First-principles data

DFT-PBEsol predicts that a neutral Nb vacancy in TiNb2MoSi8 in C222 (24-atom cell, from the pure elements) has an E_f of 3.20 eV.

DFT-PBE gives NbTi in Cmmm a DOS near EF (about ±0.2 eV) of 1.726 states/eV per atom and an avg. Fermi velocity vF of 3.569 10⁵ m/s.